Calculations on a surface Al atom (bonded to H and 3 N; 0.1 Å above the adsorbate-free surface's top heavy atom) beside reacted SiH3(NiPr2) (split into C6H16NSi (on Al and N) and H (on Al)) on bare AlN(10-10) (coverage 1.08 per nm²) with r2SCAN+rVV10 (remark: other products may be lower) yield a bond length Al-H of 1.61 Å, a shortest bond length Al-N of 1.88 Å and a longest bond length Al-N of 1.98 Å.